{"formula": "KY2CuS4", "sg": "Cmcm, #63", "xc": "HSE06", "theoretical energy gap [eV]": 2.00}